Simulation summary

Crystal & Space group & System & Theory & Remark & Result \\
\hline
Pt12CuMnTa2 & I4/mmm, tetragonal & +0.5% equibiaxial strain in (001) & PET-OMat-S (machine-learned potential) & - & elastic strain energy 0.649 meV per atom; half-trace of the in-plane stress tensor (compression negative) 1.325 GPa \\
PdCo & Pmma, orthorhombic & -1.5% equibiaxial strain in (001) & SevenNet-l3i5 (machine-learned potential) & - & elastic strain energy 4.504 meV per atom; half-trace of the in-plane stress tensor (compression negative) -3.578 GPa \\
Mo2WTe6 & C2/m, monoclinic & -1.2% equibiaxial strain in (001) & r²SCAN+rVV10 & - & elastic strain energy 2.098 meV per atom; half-trace of the in-plane stress tensor (compression negative) -1.119 GPa \\
Pb4SnS3Se2 & I4/mmm & +1% uniaxial strain along [110] & PET-MAD-S 1.6 (machine-learned potential) & - & elastic strain energy 0.906 meV per atom; axial stress under uniaxial loading (tensile positive) 1.074 GPa \\
TiAl2MnO6 & R3, rhombohedral & -1% equibiaxial strain in (0001) & SevenNet-l3i5 (machine-learned potential) & not the ground state & elastic strain energy 2.672 meV per atom; half-trace of the in-plane stress tensor (compression negative) -4.406 GPa \\
ordered Ge1.5Si1.5N4 & R3, rhombohedral & under uniaxial strain of +3% in the [0001] direction, other dimensions fixed & GGA-PBEsol & - & elastic strain energy 12.29 meV per atom; axial stress under uniaxial loading (tensile positive) 12.96 GPa \\
Sc5CuSe6S2 & R3m & +1% biaxial strain in the (0001) plane & CHGNet 0.3.0+D3(BJ) (machine-learned potential) & - & elastic strain energy 0.760 meV per atom; half-trace of the in-plane stress tensor (compression negative) 0.522 GPa \\
MgPb3Sn2Se6 & P3m1 & +2% uniaxial strain along [11-20], other dimensions held & SevenNet-l3i5 (machine-learned potential) & - & elastic strain energy 2.453 meV per atom; axial stress under uniaxial loading (tensile positive) 1.376 GPa \\
alpha-GeSe & Pnma & +1.5% uniaxial strain along [010], other dimensions held & r²SCAN+rVV10 & - & elastic strain energy 1.411 meV per atom; axial stress under uniaxial loading (tensile positive) 1.374 GPa \\
ZrS3 (zirconium trisulphide) & Cmcm, orthorhombic & +1% uniaxial strain parallel to [001] & rev-vdW-DF2 & - & elastic strain energy 0.836 meV per atom; axial stress under uniaxial loading (tensile positive) 1.348 GPa \\
Ga4AuPt3Sr2 & P-4m2, tetragonal & +2% equibiaxial strain in (001) & MACE-MPA-0 (machine-learned potential) & - & elastic strain energy 2.660 meV per atom; half-trace of the in-plane stress tensor (compression negative) 1.040 GPa \\
Ga4In3BSb8 & P3m1, trigonal & -2.4% uniaxial strain parallel to [11-20] & PET-MAD-S 1.6 (machine-learned potential) & - & elastic strain energy 3.730 meV per atom; axial stress under uniaxial loading (tensile positive) -1.669 GPa \\
InV2O6 & C2/m, monoclinic & +1.5% equibiaxial strain in (001) & PET-OMat-S (machine-learned potential) & - & elastic strain energy 4.475 meV per atom; half-trace of the in-plane stress tensor (compression negative) 3.975 GPa \\
BiHfBa2O6 & P-1, triclinic & -1.6% equibiaxial strain in (010) & MACE-MPA-0 (machine-learned potential) & doubtful & elastic strain energy 5.722 meV per atom; half-trace of the in-plane stress tensor (compression negative) -3.636 GPa \\
Co4FeCr3 & I4/mmm, tetragonal & -1.5% equibiaxial strain in (001) & PET-OMat-S (machine-learned potential) & - & elastic strain energy 3.589 meV per atom; half-trace of the in-plane stress tensor (compression negative) -3.414 GPa \\
ordered Ge1.5Si1.5C & Pmm2, orthorhombic & -1.2% uniaxial strain parallel to [001] & GFN1-xTB (tight binding) & - & elastic strain energy 0.759 meV per atom; axial stress under uniaxial loading (tensile positive) -1.411 GPa \\
Fe4Si3Ge3 & C222 & -0.75% uniaxial strain along [001] & r²SCAN & - & elastic strain energy 0.573 meV per atom; axial stress under uniaxial loading (tensile positive) -1.885 GPa \\
BaGe4O9 (barium tetragermanate) & P321, trigonal & +0.8% equibiaxial strain in (11-20) & rigid-ion Morse (force field) & - & elastic strain energy 0.841 meV per atom; half-trace of the in-plane stress tensor (compression negative) 1.190 GPa \\
NbMoCr3C2 & Cm & +2% uniaxial strain along [001], other dimensions held & GGA-PBEsol & - & elastic strain energy 4.589 meV per atom; axial stress under uniaxial loading (tensile positive) 6.868 GPa \\
FeSbSe & P21/c, monoclinic & +1.2% equibiaxial strain in (001) & PET-OMat-S (machine-learned potential) & - & elastic strain energy 4.648 meV per atom; half-trace of the in-plane stress tensor (compression negative) 3.321 GPa \\
Mn4WHf & F-43m, cubic & +4.5% uniaxial strain parallel to [111] & GGA-PBEsol & - & elastic strain energy 20.82 meV per atom; axial stress under uniaxial loading (tensile positive) 10.91 GPa \\
K3SeO4F & I4/mcm, tetragonal & +1.5% shear, axes [100] and [001] & GGA-PBEsol & - & elastic strain energy 0.283 meV per atom; shear stress τ 0.346 GPa \\
alpha-PbO2-type GeO2 & Pbcn & -1% biaxial strain in the (010) plane & MS-B86bl & - & elastic strain energy 3.836 meV per atom; half-trace of the in-plane stress tensor (compression negative) -4.766 GPa \\
MnMg7O8 & P4/mmm, tetragonal & +0.5% uniaxial strain parallel to [110] & rigid-ion Morse (force field) & - & elastic strain energy 0.181 meV per atom; axial stress under uniaxial loading (tensile positive) 1.200 GPa \\
Ag5Te2Se & C2/c, monoclinic & +2.4% equibiaxial strain in (001) & GGA-PBEsol & - & elastic strain energy 5.687 meV per atom; half-trace of the in-plane stress tensor (compression negative) 1.497 GPa \\
YB6 (yttrium hexaboride) & Pm-3m, cubic & +2% biaxial strain parallel to (110), zero out-of-plane strain & PET-OMat-S (machine-learned potential) & - & elastic strain energy 9.084 meV per atom; half-trace of the in-plane stress tensor (compression negative) 6.965 GPa \\
Sn2CuAs3 & Cc, monoclinic & +1.5% shear, axes [100] and [010] & GGA-PBEsol & - & elastic strain energy 0.534 meV per atom; shear stress τ 0.453 GPa \\
W5Mo4 & C2/m, monoclinic & -3% equibiaxial strain in (001) & EAM (force field) & - & elastic strain energy 48.33 meV per atom; half-trace of the in-plane stress tensor (compression negative) -16.53 GPa \\
ordered Mg0.75Zn0.25O & Pmmm, orthorhombic & -1% equibiaxial strain in (100) & PET-OMat-S+D3(BJ) (machine-learned potential) & - & elastic strain energy 2.263 meV per atom; half-trace of the in-plane stress tensor (compression negative) -3.835 GPa \\
Co2Ag3Al2 & C2/m & -0.8% biaxial strain in the (001) plane & EAM (force field) & doubtful: it relaxed to a cell whose proportions differ from the given one's by over 8% & elastic strain energy 0.950 meV per atom; half-trace of the in-plane stress tensor (compression negative) -1.269 GPa \\
CsRbPtH4 & I-4m2 & +2% uniaxial strain along [100], other dimensions held & r²SCAN & - & elastic strain energy 0.491 meV per atom; axial stress under uniaxial loading (tensile positive) 0.345 GPa \\
Gd2BaSe3 & C2/m, monoclinic & +0.8% equibiaxial strain in (100) & MACE-MPA-0 (machine-learned potential) & - & elastic strain energy 1.044 meV per atom; half-trace of the in-plane stress tensor (compression negative) 0.737 GPa \\